Q: What does r²SCAN give for Hf2TaNbN4 in P3m1?
A: The length of lattice vector a is 3.046 Å and the cell length c is 11.00 Å.